Task: estimate the r2SCAN result for orthorhombic ordered Sn₀.₂Si₀.₈ (Imm2).
Answer: theoretical density 3.383 g/cm³, average nearest-neighbor distance 2.404 Å, lattice parameter a 3.996 Å, lattice parameter b 19.98 Å, length of lattice vector c 5.681 Å and average Sn-site bond length (4 nearest neighbors) 2.571 Å

Task: estimate the r2SCAN result for tetragonal Zr₄NiGa (I422).
Answer: theoretical density 7.075 g/cm³, average nearest-neighbor distance 2.747 Å, lattice parameter a 6.721 Å, length of lattice vector c 5.126 Å and average Ga-site bond length (10 nearest neighbors) 2.783 Å